the aqueous oxidation of the Si-Si bond of Si(OH)3-SiH2BH3⁻ (a cluster model of boron-doped silicon) by H2O2, 3 further explicit waters, etchant at 1 mol/L, multistep oxidation
functional: r2SCAN-D4/SMD//B3LYP-D4
remark: this method missed its lab check; the change with temperature is unreliable; a lower path may exist
log10 of the Eyring rate per bond in s⁻¹ (80 °C, 1 mol/L of etchant): -0.2

H3O⁺-mediated hydrolytic cleavage of the Si–Si bond in the silicon model cluster Si(SiH3)2(OH)-SiH3 in aqueous acid, microsolvated by 3 additional H2O, c(etchant) = 1 mol/L, direct path without an adduct
functional: r2SCAN-D4/SMD//B3LYP-D4
remark: this method missed its lab check; the change with temperature is unreliable; probably too high, as the hydronium must stay beside the bond
log10 of the Eyring rate per bond in s⁻¹ (80 °C, 1 mol/L of etchant): -12.3
log10 of the Eyring rate per bond in s⁻¹ (160 °C, 1 mol/L of etchant): -9.7

aqueous cleavage of the Ge-Si bond of Ge(OSiH3)2(SiH3)-SiH3 (a cluster model of SiGe under its native oxide) by HF, plus 3 explicit H2O, etchant conc. 1 M, proceeding associatively
functional: r2SCAN-D4/SMD//B3LYP-D4
remark: this method missed its lab check; the change with temperature is unreliable; ωB97M-V's barriers for Ge and SiGe are far above those from measured etch rates
log10 of the Eyring rate per bond in s⁻¹ (80 °C, 1 mol/L of etchant): -10.8

aqueous-phase oxidation of Si(OH)F2-SiH3 (a model cluster for silicon) by HO2⁻ at the Si-Si bond, explicit solvation by 3 extra waters, 1 molar etchant, oxidation in more than one elementary step
functional: r2SCAN-D4/SMD//B3LYP-D4
remark: this method missed its lab check; the change with temperature is unreliable
log10 of the Eyring rate per bond in s⁻¹ (80 °C, 1 mol/L of etchant): 8.7

reaction of HCl with In(OH)2(H2O)–PH2 (model compound for InP) that cleaves the In–P linkage in aqueous solution, via initial addition of the incoming ligand to the metal, 1 M etchant as a preformed complex, 3 added explicit waters
functional: DLPNO-CCSD(T)/CBS//B3LYP-D4 plus ωB97M-V/SMD solvation
remark: this method missed its lab check; the change with temperature is unreliable; the metal has fewer neighbors than in many solids, so may react far more easily than its film; the metal may hold too few waters; ωB97M-V's barriers on metals are below measured ones
log10 of the Eyring rate per bond in s⁻¹ (80 °C, 1 mol/L of preassociated etchant): -1.3

Si–N bond cleavage by F⁻ in the silicon nitride cluster model Si(OH)3-NH2 in aqueous solution, plus 3 explicit H2O, etchant conc. 1 M, proceeding associatively
functional: DLPNO-CCSD(T)/CBS//B3LYP-D4 plus ωB97M-V/SMD solvation
remark: this method missed its lab check; the change with temperature is unreliable; ωB97M-V's Si-N barriers are far below those from measured etch rates
log10 of the Eyring rate per bond in s⁻¹ (80 °C, 1 mol/L of etchant): 4.0

Ge–Si bond oxidation by aqueous HO2⁻ in the Ge(OSiH3)2(SiH3)-SiH3 cluster model of native-oxide-covered SiGe, explicit solvation by 3 extra waters, 1 molar etchant, oxidation in more than one elementary step
functional: LC-ωPBE-D3(BJ)/SMD//B3LYP-D4
remark: this method missed its lab check; the change with temperature is unreliable; ωB97M-V's barriers for Ge and SiGe are far above those from measured etch rates
log10 of the Eyring rate per bond in s⁻¹ (80 °C, 1 mol/L of etchant): 4.3

the aqueous cleavage of the Si-O bond of SiF2-O in the ring SiF2O(SiH2O)4 (a cluster model of SiO2) by OH⁻, 3 further explicit waters, etchant at 1 mol/L, associative path
functional: ωB97M-V/C-PCM//B3LYP-D4
remark: this method missed its lab check; the change with temperature is unreliable
log10 of the Eyring rate per bond in s⁻¹ (80 °C, 1 mol/L of etchant): 4.1

aqueous cleavage of the Hf-O bond of Hf(OH)3-OTi(OH)3 (a cluster model of doped or mixed HfO2) by HF2⁻, 3 additional explicit water molecules, 1 M etchant, pathway in which the metal first binds the incoming group
functional: LC-ωPBE-D3(BJ)/SMD//B3LYP-D4
remark: this method missed its lab check; the change with temperature is unreliable; another path, with a much lower barrier, may be taken instead; the metal has fewer neighbors than in many solids, so may react far more easily than its film; the metal may hold too few waters; ωB97M-V's barriers on metals are below measured ones; forms with a further bridge, which can be much lower, were left out
log10 of the Eyring rate per bond in s⁻¹ (80 °C, 1 mol/L of etchant): 2.5

OH⁻-induced Si-Si cleavage of Si(OSiH3)2(SiH3)-SiH3 in water (a cluster model of the Si side of the Si/native oxide interface), plus 3 explicit H2O, etchant conc. 1 M, proceeding associatively
functional: LC-ωPBE-D3(BJ)/SMD//B3LYP-D4
remark: this method missed its lab check; the change with temperature is unreliable; rough, as its top isn't a saddle
log10 of the Eyring rate per bond in s⁻¹ (80 °C, 1 mol/L of etchant): 5.2

aqueous reaction of water with the SiCN model cluster Si(NH2)3-N(CH3)2 that breaks the Si–N bond, 3 additional explicit water molecules, pure water, associative mechanism
functional: LC-ωPBE-D3(BJ)/SMD//B3LYP-D4
remark: this method missed its lab check; the change with temperature is unreliable; ωB97M-V's Si-N barriers are far below those from measured etch rates
log10 of the Eyring rate per bond in s⁻¹ (80 °C, in pure water): 4.0
log10 of the Eyring rate per bond in s⁻¹ (160 °C, in pure water): 4.2

aqueous reaction of water with the SiO2 model cluster Si(OH)3-OSi(OH)3 that breaks the Si–O bond, no further explicit waters, etchant at 1 mol/L, associative path
functional: DLPNO-CCSD(T)/CBS//B3LYP-D4 plus ωB97M-V/SMD solvation
remark: this method missed its lab check; the change with temperature is unreliable
log10 of the Eyring rate per bond in s⁻¹ (80 °C, in pure water): -9.3
log10 of the Eyring rate per bond in s⁻¹ (160 °C, in pure water): -6.2